Computed values

* the reaction Ni(CH3CH(CH2)NC(CH3)NCH(CH3)CH3)(iPr-amd)* → Ni(iPr-amd)* + CH3CH(CH2)NC(CH3)NCH(CH3)CH3* on Al/Ni-terminated NiAl(110), iPr-amd: N,N'-diisopropylacetamidinate: harmonic transition-state theory on RPBE//rev-vdW-DF2 log10(k_f/s⁻¹) at 200 °C 12.8, log10(k_f/s⁻¹) at 300 °C 12.8, log10(k_f/s⁻¹) at 400 °C 12.9, log10 of the reverse rate constant in s⁻¹ at 300 °C, per site at unit coverages 2.2
* the reaction CH2C(O)O* → CH2* + CO2* on Cu(111): harmonic transition-state theory on optB88-vdW//rev-vdW-DF2 (remark: the same calculation in rev-vdW-DF2 missed its lab check on barriers) log10(k_f/s⁻¹) at 200 °C 3.1, log10(k_f/s⁻¹) at 300 °C 5.1, log10(k_f/s⁻¹) at 400 °C 6.5, log10 of the reverse rate constant in s⁻¹ at 300 °C, per site at unit coverages 6.2
* breakup of surface-bound CNH into adsorbed NH and a C adatom on the ruthenium/silicon-terminated (110) face of RuSi with the CsCl crystal structure: harmonic transition-state theory on RPBE//rev-vdW-DF2 log10(k_f/s⁻¹) at 200 °C -13.8, log10(k_f/s⁻¹) at 300 °C -9.5, log10(k_f/s⁻¹) at 400 °C -6.5, log10 of the reverse rate constant in s⁻¹ at 300 °C, per site at unit coverages 0.1
* BCl2* → BCl* + Cl* on Ru(0001): harmonic transition-state theory on optB88-vdW//rev-vdW-DF2 (remark: the same calculation in rev-vdW-DF2 missed its lab check on barriers) log10(k_f/s⁻¹) at 200 °C 12.0, log10(k_f/s⁻¹) at 300 °C 12.1, log10(k_f/s⁻¹) at 400 °C 12.2, log10 of the reverse rate constant in s⁻¹ at 300 °C, per site at unit coverages 2.7
* scission of chain-like *C6 into *CCCC and *C2 on the Co/Si-terminated (100) facet of CoSi, chain-C6: a chain of bare carbon atoms: harmonic transition-state theory on optB88-vdW//rev-vdW-DF2 (remark: the same calculation in rev-vdW-DF2 missed its lab check on barriers; the barrier may be far too high, as the path may not begin at the reactant's lowest pose) log10(k_f/s⁻¹) at 200 °C -0.1, log10(k_f/s⁻¹) at 300 °C 2.1, log10(k_f/s⁻¹) at 400 °C 3.6, log10 of the reverse rate constant in s⁻¹ at 300 °C, per site at unit coverages 8.0
* c-[CCH(O)CHCHCHCH2]* + O* → c-[CCH(O)CHCHCHCH]* + OH* on Rh(211): harmonic transition-state theory on RPBE//rev-vdW-DF2 log10 of the forward rate constant in s⁻¹ at 200 °C, per site at unit coverages -2.0, log10 of the forward rate constant in s⁻¹ at 300 °C, per site at unit coverages 0.6, log10 of the forward rate constant in s⁻¹ at 400 °C, per site at unit coverages 2.5, log10 of the reverse rate constant in s⁻¹ at 300 °C, per site at unit coverages -3.2
* reaction HCl* → Cl* + H* on Si-terminated C54-TiSi2(111) precovered with 8.8 Si per nm², supercell area of 1.36 nm²: harmonic transition-state theory on rev-vdW-DF2 (remark: this method missed its lab check on clean surfaces' barriers) log10(k_f/s⁻¹) at 200 °C 9.1, log10(k_f/s⁻¹) at 300 °C 9.6, log10(k_f/s⁻¹) at 400 °C 9.9, log10 of the reverse rate constant in s⁻¹ at 300 °C, per site at unit coverages 2.3, log10 of the reactive uptake coefficient per gas-surface collision at T = 300 °C -2.5
* the reaction Al(C2H5)2* + TaF5* → Al(C2H5)2F* + TaF4* on Al-terminated Al3Ta(110): harmonic transition-state theory on rev-vdW-DF2 (remark: this method missed its lab check on barriers) log10 of the forward rate constant in s⁻¹ at 200 °C, per site at unit coverages 11.9, log10 of the forward rate constant in s⁻¹ at 300 °C, per site at unit coverages 11.9, log10 of the forward rate constant in s⁻¹ at 400 °C, per site at unit coverages 11.9, log10 of the reverse rate constant in s⁻¹ at 300 °C, per site at unit coverages 5.3
* the reaction SiHN(C(CH3)(NCH3))(CH3)* → SiN(C(CH3)(NCH3))(CH3)* + H* on Ni-terminated δ-Ni2Si(100) (axes b < a < c): harmonic transition-state theory on optB88-vdW//rev-vdW-DF2 (remark: the same calculation in rev-vdW-DF2 missed its lab check on barriers; the surface itself rearranges) log10(k_f/s⁻¹) at 200 °C 13.0, log10(k_f/s⁻¹) at 300 °C 13.1, log10(k_f/s⁻¹) at 400 °C 13.1, log10 of the reverse rate constant in s⁻¹ at 300 °C, per site at unit coverages 12.2
* reaction of adsorbed MoO2Cl2 with adsorbed H to form adsorbed MoO2Cl and adsorbed HCl on the Si-terminated (110) facet of Mo3Si: harmonic transition-state theory on r2SCAN+rVV10//rev-vdW-DF2 (remark: the same calculation in rev-vdW-DF2 missed its lab check on barriers) log10 of the forward rate constant in s⁻¹ at 200 °C, per site at unit coverages 2.0, log10 of the forward rate constant in s⁻¹ at 300 °C, per site at unit coverages 4.1, log10 of the forward rate constant in s⁻¹ at 400 °C, per site at unit coverages 5.6, log10 of the reverse rate constant in s⁻¹ at 300 °C, per site at unit coverages 8.7
* cleavage of adsorbed C2H4 into 2 surface-bound CH2 fragments on the Si-terminated (210) facet of TiSi (unit cell with b < c < a): harmonic transition-state theory on r2SCAN+rVV10//rev-vdW-DF2 (remark: the same calculation in rev-vdW-DF2 missed its lab check on barriers) log10(k_f/s⁻¹) at 200 °C 0.7, log10(k_f/s⁻¹) at 300 °C 2.8, log10(k_f/s⁻¹) at 400 °C 4.3, log10 of the reverse rate constant in s⁻¹ at 300 °C, per site at unit coverages -1.2, log10 of the reactive uptake coefficient per gas-surface collision at T = 300 °C -6.5
* the reaction Mo(NH2)Br2* → Mo(HBr)(NH)Br* on Mo/N-terminated β-Mo2N(001): harmonic transition-state theory on rev-vdW-DF2 (remark: this method missed its lab check on barriers; only an estimate, as no saddle converged) log10(k_f/s⁻¹) at 200 °C -7.4, log10(k_f/s⁻¹) at 300 °C -3.7, log10(k_f/s⁻¹) at 400 °C -1.1
* surface reaction CH3OH* + Cl* ⟶ CH3O* + HCl* on the Mo(110) slab: harmonic transition-state theory on optB88-vdW//rev-vdW-DF2 (remark: the same calculation in rev-vdW-DF2 missed its lab check on barriers; probably too high; no saddle, and the path may rise further) log10 of the forward rate constant in s⁻¹ at 200 °C, per site at unit coverages 1.5, log10 of the forward rate constant in s⁻¹ at 300 °C, per site at unit coverages 3.7, log10 of the forward rate constant in s⁻¹ at 400 °C, per site at unit coverages 5.2, log10 of the reverse rate constant in s⁻¹ at 300 °C, per site at unit coverages 9.7
* the reaction Al(C2H5)Cl* → AlCl* + C2H5* on Al/Co-terminated CoAl(110): harmonic transition-state theory on rev-vdW-DF2 (remark: this method missed its lab check on barriers) log10(k_f/s⁻¹) at 200 °C 8.2, log10(k_f/s⁻¹) at 300 °C 8.8, log10(k_f/s⁻¹) at 400 °C 9.2, log10 of the reverse rate constant in s⁻¹ at 300 °C, per site at unit coverages 7.5
* reaction Co(CH3CH(CH2)NC(CH3)NCH(CH3)CH3)(iPr-amd)* → Co(iPr-amd)* + CH3CH(CH2)NC(CH3)NCH(CH3)CH3* on Co(0001), iPr-amd: N,N'-diisopropylacetamidinate: harmonic transition-state theory on optB88-vdW//rev-vdW-DF2 (remark: the same calculation in rev-vdW-DF2 missed its lab check on barriers; the barrier may be far too high, as the path may not begin at the reactant's lowest pose; no saddle was found on the path) log10(k_f/s⁻¹) at 200 °C 1.6, log10(k_f/s⁻¹) at 300 °C 3.8, log10(k_f/s⁻¹) at 400 °C 5.4, log10 of the reverse rate constant in s⁻¹ at 300 °C, per site at unit coverages 2.2
* reaction Ta((CH3)3CNH)(NH3)* → Ta((CH3)3CNH)(NH2)* + H* on N-terminated ε-TaN(10-11): harmonic transition-state theory on r2SCAN+rVV10//rev-vdW-DF2 (remark: the same calculation in rev-vdW-DF2 missed its lab check on barriers; the barrier may be too low, as DFT didn't follow the whole path) log10(k_f/s⁻¹) at 200 °C 8.4, log10(k_f/s⁻¹) at 300 °C 9.1, log10(k_f/s⁻¹) at 400 °C 9.6, log10 of the reverse rate constant in s⁻¹ at 300 °C, per site at unit coverages -3.5
* SiCl2F(ads) → SiCl2(ads) + F(ads) on hexagonal MoSi2(10-11) (Si termination): harmonic transition-state theory on rev-vdW-DF2 (remark: this method missed its lab check on barriers) log10(k_f/s⁻¹) at 200 °C 11.9, log10(k_f/s⁻¹) at 300 °C 12.0, log10(k_f/s⁻¹) at 400 °C 12.1, log10 of the reverse rate constant in s⁻¹ at 300 °C, per site at unit coverages 9.9
* reaction Cu(hfac)2* → Cu(hfac)* + hfac* on Al-terminated θ-CuAl2(001) precovered with 2.7 C2H5 per nm², 1.83 nm² cell, hfac: hexafluoroacetylacetonate: harmonic transition-state theory on RPBE//rev-vdW-DF2 (remark: the surface itself rearranges; it may split as it lands; DFT didn't follow the whole path; may be too fast, as any rise to the separated fragments isn't counted) log10(k_f/s⁻¹) at 200 °C 10.1, log10(k_f/s⁻¹) at 300 °C 10.5, log10(k_f/s⁻¹) at 400 °C 10.9
* CF3C(O)O* → CF2C(O)O* + F* on Ir(111): harmonic transition-state theory on r2SCAN+rVV10//rev-vdW-DF2 (remark: the same calculation in rev-vdW-DF2 missed its lab check on barriers; the barrier may be too low, as DFT didn't follow the whole path) log10(k_f/s⁻¹) at 200 °C -2.6, log10(k_f/s⁻¹) at 300 °C 0.2, log10(k_f/s⁻¹) at 400 °C 2.1, log10 of the reverse rate constant in s⁻¹ at 300 °C, per site at unit coverages 2.4
* the reaction HN(CH3)2* → N(CH3)2* + H* on Al/Rh-terminated RhAl(110): harmonic transition-state theory on RPBE//rev-vdW-DF2 log10(k_f/s⁻¹) at 200 °C 3.7, log10(k_f/s⁻¹) at 300 °C 5.3, log10(k_f/s⁻¹) at 400 °C 6.5, log10 of the reverse rate constant in s⁻¹ at 300 °C, per site at unit coverages 7.5, log10 of the reactive uptake coefficient per gas-surface collision at T = 300 °C -9.1
* elementary step AlF3* + * → AlF2* + F* on Al3Ti(110) with Al termination: harmonic transition-state theory on rev-vdW-DF2 (remark: this method missed its lab check on barriers) log10(k_f/s⁻¹) at 200 °C 6.1, log10(k_f/s⁻¹) at 300 °C 7.4, log10(k_f/s⁻¹) at 400 °C 8.2, log10 of the reverse rate constant in s⁻¹ at 300 °C, per site at unit coverages 11.4, log10 of the reactive uptake coefficient per gas-surface collision at T = 300 °C 0.0
* the reaction CH3CH2CH3* → CH3CH2CH2* + H* on Si-terminated IrSi(011) (axes b < a < c): harmonic transition-state theory on rev-vdW-DF2 (remark: this method missed its lab check on barriers) log10(k_f/s⁻¹) at 200 °C 1.7, log10(k_f/s⁻¹) at 300 °C 3.4, log10(k_f/s⁻¹) at 400 °C 4.6, log10 of the reverse rate constant in s⁻¹ at 300 °C, per site at unit coverages 0.4, log10 of the reactive uptake coefficient per gas-surface collision at T = 300 °C -8.8
* CHC* → CH* + C* on Si-terminated Mo5Si3(110): harmonic transition-state theory on RPBE//rev-vdW-DF2 (remark: the barrier may be far too high, as the path may not begin at the reactant's lowest pose) log10(k_f/s⁻¹) at 200 °C -4.5, log10(k_f/s⁻¹) at 300 °C -1.5, log10(k_f/s⁻¹) at 400 °C 0.6, log10 of the reverse rate constant in s⁻¹ at 300 °C, per site at unit coverages 1.5
* Langmuir–Hinshelwood step TiHCl3* + H* → TiCl3* + H2* on the Al-terminated (110) face of γ-TiAl: harmonic transition-state theory on optB88-vdW//rev-vdW-DF2 (remark: the same calculation in rev-vdW-DF2 missed its lab check on barriers; the saddle is only one stage's, and another may be higher; DFT didn't follow the whole path) log10 of the forward rate constant in s⁻¹ at 200 °C, per site at unit coverages -1.9, log10 of the forward rate constant in s⁻¹ at 300 °C, per site at unit coverages 0.8, log10 of the forward rate constant in s⁻¹ at 400 °C, per site at unit coverages 2.7, log10 of the reverse rate constant in s⁻¹ at 300 °C, per site at unit coverages 6.0
* elementary step CHC* → C2* + H* at the Ni/Si-terminated (111) surface of NiSi: harmonic transition-state theory on optB88-vdW//rev-vdW-DF2 (remark: the same calculation in rev-vdW-DF2 missed its lab check on barriers; the surface itself rearranges) log10(k_f/s⁻¹) at 200 °C 4.1, log10(k_f/s⁻¹) at 300 °C 5.7, log10(k_f/s⁻¹) at 400 °C 6.9, log10 of the reverse rate constant in s⁻¹ at 300 °C, per site at unit coverages 4.5
* dissociation of adsorbed Pt(CH3) into adsorbed Pt and CH3 on the Si-terminated (011) surface of PtSi (lattice parameters b < a < c): harmonic transition-state theory on optB88-vdW//rev-vdW-DF2 (remark: the same calculation in rev-vdW-DF2 missed its lab check on barriers; the barrier may be too low, as DFT didn't follow the whole path; an earlier saddle may be higher) log10(k_f/s⁻¹) at 200 °C 8.4, log10(k_f/s⁻¹) at 300 °C 9.0, log10(k_f/s⁻¹) at 400 °C 9.4, log10 of the reverse rate constant in s⁻¹ at 300 °C, per site at unit coverages 5.2
* reaction CH* → C* + H* on Al-terminated RuAl(100): harmonic transition-state theory on optB88-vdW//rev-vdW-DF2 (remark: the same calculation in rev-vdW-DF2 missed its lab check on barriers; the barrier may be too low, as DFT didn't follow the whole path) log10(k_f/s⁻¹) at 200 °C -2.0, log10(k_f/s⁻¹) at 300 °C 0.6, log10(k_f/s⁻¹) at 400 °C 2.4, log10 of the reverse rate constant in s⁻¹ at 300 °C, per site at unit coverages 4.0